{"formula": "Nb2OF8", "sg": "P2/c", "xc": "r²SCAN+rVV10", "volume [Å³/atom]": 14.2}
{"formula": "Ca₈Pt₂Sn", "sg": "C2/m", "xc": "r²SCAN", "mean Bader charge (Ca) [e]": 1.19, "mean Bader charge (Pt) [e]": -3.38, "mean Bader charge (Sn) [e]": -2.78}
{"formula": "C17H16N2O4", "sg": "P-1", "xc": "r²SCAN+rVV10", "mean Bader charge (C) [e]": 0.34, "mean Bader charge (H) [e]": 0.10, "mean Bader charge (O) [e]": -1.18, "mean Bader charge (N) [e]": -1.34}
{"formula": "Al₂MgO₆Te", "sg": "C2/c", "xc": "r²SCAN shifted to the HSE06 gap", "refractive index at long wavelengths": 1.90, "electronic permittivity": 3.63, "refractive index at 589 nm": 1.95, "birefringence at long wavelengths": 0.091, "birefringence at 589 nm": 0.101, "Abbe number": 30}